At the PBEsol level, silver copper gold bromide (AgCuAuBr<sub>4</sub>) (I-4) shows a DOS near E<sub>F</sub> (about ±0.4 eV) of 0.776 states/eV per atom.
According to LDA, a freestanding sheet of Co<sub>2</sub>AsTe<sub>2</sub> (double layer, interlayer rotation 180°, Te at the Co top site) has a DOS near E<sub>F</sub> (about ±0.2 eV) of 0.622 states/eV per atom and a binding energy per unit area between the two layers of 0.287 J m-2.